Computed values

Task: estimate the r2SCAN+rVV10 result for lattice diffusion of Ag in Cu (remark: the same calculation in r2SCAN missed its lab check).
Answer: migration barrier of the pair of substitutional Ag and a vacancy on Cu sites 0.82 eV